AlB2-type HfB2 (P6/mmm)
functional: PBE0
elastic constant C33: 486 GPa
elastic constant C44: 284 GPa
elastic constant C66: 295 GPa

thenardite-type Cd2SiO4
functional: DFT-HSE06
elastic constant C33: 285 GPa
elastic constant C44: 25.3 GPa
elastic constant C66: 40.3 GPa